PBEsol gives Cd3Au4Mn in I4/mmm a crystal density of 13.86 g/cc, a mean NN distance of 2.817 angstrom, a unit-cell edge length a of 4.685 angstrom, a unit-cell parameter c of 12.88 angstrom and an average distance from the Cd site to its first coordination shell of 2.999 angstrom.
PBEsol gives ZnHg3STeSe2 in Amm2 a crystal density of 7.375 g/cc, a mean NN distance of 2.566 angstrom, a unit-cell edge length a of 4.238 angstrom, a lattice parameter b of 8.590 angstrom, a unit-cell parameter c of 12.18 angstrom and a mean Hg-site bond distance (CN = 4) of 2.676 angstrom.